HSE06 gives YPd2P2 in P4/nmm, tetragonal a theoretical E_gap of 0.0 eV.
B3PW91 predicts that Y6WS12 in R-3 has a theoretical E_gap of 1.6 eV.
HSE03 predicts that Co2CrGaO6 in R3, rhombohedral (+0.8% biaxial strain parallel to (0001)) has a theoretical E_gap of 2.5 eV.
mBEEF predicts that Ba3NbFe2S9 in P-3m1, trigonal has a theoretical E_gap of 0.0 eV.
HSE06+D3(BJ) gives Pd4Te3SeI8 in Cm a theoretical E_gap of 0.3 eV.
HSE06 predicts that ZnSiSbAs in I212121, orthorhombic has a theoretical E_gap of 1.1 eV.
TASK gives Ag4Al3GaTe8 in Cm, monoclinic (-4.5% uniaxial deformation along [001]) a theoretical E_gap of 0.2 eV.
GW (G0W0@r²SCAN) predicts that Bi2Sb4SeTe8 in Cm, monoclinic (+1.2% biaxial strain parallel to (001)) has a theoretical E_gap of 0.5 eV.